We ran RPBE + harmonic transition-state theory on S diffusing interstitially in cubic Co (space group Fm3̄m) (ferromagnetic) (remark: not checked against measurements; most of the impurity would be trapped at vacancies, so a measured diffusivity would be lower) and found that its base-10 logarithm of the diffusivity D (m²/s) at 100 °C is -23.0, its base-10 logarithm of the diffusivity D (m²/s) at 400 °C is -15.2, its base-10 logarithm of the diffusivity D (m²/s) at 800 °C is -11.6, its diffusion Ea (local Arrhenius slope, 400 °C) is 1.30 eV and its log10 D0 (D0 in m²/s, T = 400 °C) is -5.5.
We ran PBEsol + harmonic transition-state theory on rescaled r²SCAN geometries and vibrations on O migration by the interstitial mechanism in HfB2 (space group P6/mmm) (in the fastest direction, along [001]) (remark: not checked against measurements; most of the impurity would be trapped at vacancies, so a measured diffusivity would be lower) and found that its base-10 logarithm of the diffusivity D (m²/s) at 100 °C is -19.1, its base-10 logarithm of the diffusivity D (m²/s) at 400 °C is -13.2, its base-10 logarithm of the diffusivity D (m²/s) at 800 °C is -10.4, its diffusion Ea (local Arrhenius slope, 400 °C) is 0.98 eV and its log10 D0 (D0 in m²/s, T = 400 °C) is -5.8.
We ran r²SCAN + harmonic transition-state theory on B migration by the interstitial mechanism in Ta2AlC (space group P63/mmc) (at rest B takes a site of C and pushes that atom out, in the slowest direction, along [001]) (remark: not checked against measurements; the lowest interstitial has a host atom off its site, which may take a high barrier to reach; in the undisturbed crystal it would dissolve less, bind to vacancies more strongly and perhaps move faster; most of the impurity would be trapped at vacancies, so a measured diffusivity would be lower; reaching this path from the most stable site may cost more) and found that its base-10 logarithm of the diffusivity D (m²/s) at 100 °C is -66.8, its base-10 logarithm of the diffusivity D (m²/s) at 400 °C is -39.6, its base-10 logarithm of the diffusivity D (m²/s) at 800 °C is -27.0, its diffusion Ea (local Arrhenius slope, 400 °C) is 4.52 eV and its log10 D0 (D0 in m²/s, T = 400 °C) is -5.8.
We ran r²SCAN + harmonic transition-state theory on Br diffusing interstitially in tetragonal Ti₂N (space group P4₂/mnm) (in the slowest direction, within the (001) plane) (remark: not checked against measurements; the small cell strains the saddle, raising its energy; one saddle of the network is mostly a move of host atoms, with an assumed prefactor; rough, as the barrier is comparable to kT) and found that its base-10 logarithm of the diffusivity D (m²/s) at 100 °C is -38.2, its base-10 logarithm of the diffusivity D (m²/s) at 400 °C is -24.1, its base-10 logarithm of the diffusivity D (m²/s) at 800 °C is -17.7, its diffusion Ea (local Arrhenius slope, 400 °C) is 2.32 eV and its log10 D0 (D0 in m²/s, T = 400 °C) is -6.7.